DFT-r2SCAN run on skutterudite Ru4LaP12, neutral Ru self-interstitial (Ru(i)), 34-atom supercell finished: maximum change in position of a host atom = 0.434 Å
DFT-r2SCAN run on clausthalite (lead monoselenide), neutral F interstitial (F(i)), 32-atom supercell finished: maximum change in position of a host atom = 0.276 Å